Simulation summary

AgBe2AlTe4 [I-42m]
functional: AMSET without the carriers' screening of phonons (r2SCAN's bands fitted to HSE06's, with spin-orbit coupling)
μ_e (AMSET, 900 K): 34 cm²/Vs
AMSET-calculated power factor (PF) at 900 K, maximised over electron concentration: 37.2 μW/(cm K²)
S (AMSET, n_e = 10¹⁹ cm⁻³, T = 900 K): -430 μV/K
peak n-type ZT at 900 K with an assumed lattice thermal conductivity: 1.16
μ_e (AMSET, 900 K, second-best axis): 30 cm²/Vs
Fröhlich scattering rate for electrons in the pristine material at 900 K: 88.4 per ps

Al2SbSe4 [P4/nnc]
functional: AMSET without the carriers' screening of phonons (r2SCAN's bands fitted to HSE06's, with spin-orbit coupling)
μ_e (AMSET, 900 K): 1 cm²/Vs
AMSET-calculated power factor (PF) at 900 K, maximised over electron concentration: 1.4 μW/(cm K²)
S (AMSET, n_e = 10¹⁹ cm⁻³, T = 900 K): -537 μV/K
peak n-type ZT at 900 K with an assumed lattice thermal conductivity: 0.12
μ_e (AMSET, 900 K, second-best axis): 1 cm²/Vs
Fröhlich scattering rate for electrons in the pristine material at 900 K: 738.0 per ps

ε-silver vanadium oxide
functional: AMSET without the carriers' screening of phonons (r2SCAN's bands fitted to HSE06's, with spin-orbit coupling)
μ_e (AMSET, 900 K): 1 cm²/Vs
AMSET-calculated power factor (PF) at 900 K, maximised over electron concentration: 3.0 μW/(cm K²)
S (AMSET, n_e = 10¹⁹ cm⁻³, T = 900 K): -526 μV/K
peak n-type ZT at 900 K with an assumed lattice thermal conductivity: 0.24
μ_e (AMSET, 900 K, second-best axis): 0.0 cm²/Vs
Fröhlich scattering rate for electrons in the pristine material at 900 K: 857.4 per ps

Bi2CdO2Se2 [P-4m2], temperature: 900, bands: hse06, carriers: electrons, doping: 19
functional: AMSET without the carriers' screening of phonons (r2SCAN's bands fitted to HSE06's, with spin-orbit coupling)
μ_e (AMSET, 900 K): 18 cm²/Vs
μ_e (AMSET, 900 K, second-best axis): 19 cm²/Vs
Fröhlich scattering fraction for electrons in the impurity-free crystal at 900 K: 97 %
Fröhlich scattering rate for electrons in the pristine material at 900 K: 317.6 per ps
μ_e (n = 10¹⁹ cm⁻³, 900 K, AMSET): 17 cm²/Vs
electrical conductivity at an electron concentration of 10¹⁹ cm⁻³ and 900 K (AMSET): 28 S/cm

ordered MgTe0.25Se0.75 [Pmn2_1], temperature: 900, bands: hse06, carriers: electrons, doping: 19
functional: AMSET without the carriers' screening of phonons (r2SCAN's bands fitted to HSE06's, with spin-orbit coupling)
μ_e (AMSET, 900 K): 38 cm²/Vs
μ_e (AMSET, 900 K, second-best axis): 37 cm²/Vs
Fröhlich scattering fraction for electrons in the impurity-free crystal at 900 K: 95 %
Fröhlich scattering rate for electrons in the pristine material at 900 K: 194.4 per ps
μ_e (n = 10¹⁹ cm⁻³, 900 K, AMSET): 32 cm²/Vs
electrical conductivity at an electron concentration of 10¹⁹ cm⁻³ and 900 K (AMSET): 51 S/cm

beta-arsenic telluride [R-3m]
functional: AMSET without the carriers' screening of phonons (r2SCAN's bands fitted to HSE06's, with spin-orbit coupling)
μ_e (AMSET, 900 K): 114 cm²/Vs
S (AMSET, n_e = 10¹⁹ cm⁻³, T = 900 K): -265 μV/K
μ_e (AMSET, 900 K, second-best axis): 147 cm²/Vs
Fröhlich scattering rate for electrons in the pristine material at 900 K: 63.5 per ps
Fröhlich scattering fraction for electrons in the impurity-free crystal at 900 K: 82 %
electrical conductivity at an electron concentration of 10¹⁹ cm⁻³ and 900 K (AMSET): 278 S/cm

GaLaOSe2 [Pca2_1]
functional: AMSET without the carriers' screening of phonons (r2SCAN's bands fitted to HSE06's, with spin-orbit coupling)
μ_e (AMSET, 900 K): 1 cm²/Vs
AMSET-calculated power factor (PF) at 900 K, maximised over electron concentration: 1.8 μW/(cm K²)
S (AMSET, n_e = 10¹⁹ cm⁻³, T = 900 K): -440 μV/K
peak n-type ZT at 900 K with an assumed lattice thermal conductivity: 0.14
μ_e (AMSET, 900 K, second-best axis): 2 cm²/Vs
Fröhlich scattering rate for electrons in the pristine material at 900 K: 668.1 per ps

ilmenite sodium bismuthate [R-3]
functional: AMSET without the carriers' screening of phonons (r2SCAN's bands fitted to HSE06's, with spin-orbit coupling)
μ_e (AMSET, 900 K): 10 cm²/Vs
AMSET-calculated power factor (PF) at 900 K, maximised over electron concentration: 2.5 μW/(cm K²)
S (AMSET, n_e = 10¹⁹ cm⁻³, T = 900 K): -311 μV/K
peak n-type ZT at 900 K with an assumed lattice thermal conductivity: 0.19
μ_e (AMSET, 900 K, second-best axis): 11 cm²/Vs
Fröhlich scattering rate for electrons in the pristine material at 900 K: 395.3 per ps

ordered Mg0.25Hg0.75S [I-42m], temperature: 900, bands: hse06, carriers: electrons, doping: 19
functional: AMSET without the carriers' screening of phonons (r2SCAN's bands fitted to HSE06's, with spin-orbit coupling)
μ_e (AMSET, 900 K): 44 cm²/Vs
μ_e (AMSET, 900 K, second-best axis): 43 cm²/Vs
Fröhlich scattering fraction for electrons in the impurity-free crystal at 900 K: 96 %
Fröhlich scattering rate for electrons in the pristine material at 900 K: 216.6 per ps
μ_e (n = 10¹⁹ cm⁻³, 900 K, AMSET): 39 cm²/Vs
electrical conductivity at an electron concentration of 10¹⁹ cm⁻³ and 900 K (AMSET): 63 S/cm

InScSe3 [Cmc2_1]
functional: AMSET without the carriers' screening of phonons (r2SCAN's bands fitted to HSE06's, with spin-orbit coupling)
μ_e (AMSET, 900 K): 8 cm²/Vs
AMSET-calculated power factor (PF) at 900 K, maximised over electron concentration: 12.8 μW/(cm K²)
S (AMSET, n_e = 10¹⁹ cm⁻³, T = 900 K): -494 μV/K
peak n-type ZT at 900 K with an assumed lattice thermal conductivity: 0.83
μ_e (AMSET, 900 K, second-best axis): 5 cm²/Vs
Fröhlich scattering rate for electrons in the pristine material at 900 K: 292.6 per ps

cubic distrontium silicide [Fm-3m], temperature: 900, bands: hse06, carriers: electrons, doping: 19
functional: AMSET without the carriers' screening of phonons (r2SCAN's bands fitted to HSE06's, with spin-orbit coupling)
μ_e (AMSET, 900 K): 9 cm²/Vs
μ_e (AMSET, 900 K, second-best axis): 9 cm²/Vs
Fröhlich scattering fraction for electrons in the impurity-free crystal at 900 K: 86 %
Fröhlich scattering rate for electrons in the pristine material at 900 K: 235.1 per ps
μ_e (n = 10¹⁹ cm⁻³, 900 K, AMSET): 9 cm²/Vs
electrical conductivity at an electron concentration of 10¹⁹ cm⁻³ and 900 K (AMSET): 17 S/cm

stannite-type silver zinc tin sulfide
functional: AMSET without the carriers' screening of phonons (r2SCAN's bands fitted to HSE06's, with spin-orbit coupling)
μ_e (AMSET, 900 K): 65 cm²/Vs
AMSET-calculated power factor (PF) at 900 K, maximised over electron concentration: 5.6 μW/(cm K²)
S (AMSET, n_e = 10¹⁹ cm⁻³, T = 900 K): -237 μV/K
peak n-type ZT at 900 K with an assumed lattice thermal conductivity: 0.39
μ_e (AMSET, 900 K, second-best axis): 69 cm²/Vs
Fröhlich scattering rate for electrons in the pristine material at 900 K: 104.9 per ps